DFT results

## TiMo2Si3Ge3 [C2]
DFT (r2SCAN) results
average distance between Ge and its 10 nearest neighbours: 2.686 Å
average distance between Si and its 10 nearest neighbours: 2.685 Å